Computed values

| Formula | Space group | System | Method | Result |
|---|---|---|---|---|
| CsAgAu₂Se₂ | No. 12 | C2/m ordering, 33% unlike pairs | SevenNet-l3i5 (machine-learned potential) | volume 35.6 Å3/atom |
| Zn₅SeTe₄ | No. 8 | - | DFT-r2SCAN | calculated Eg 1.64 eV |
| Fe₃Cu₅ | No. 10 | at a pressure of 8 GPa | MACE-MPA-0 (machine-learned potential) | volume 11.5 Å3/atom |
| Cs3K2AgSb2 | R-3m | - | r2SCAN+D3(BJ) | calculated Eg 1.45 eV |